Simulation summary

formula, space group, theory, remark, directional harmonic mean hole mass ⟨1/mh*⟩⁻¹ [m_0]
BaPbF6, No. 148, PBEsol, doubtful, 7.692
CsBiSTe, R3m, r²SCAN, doubtful, 0.703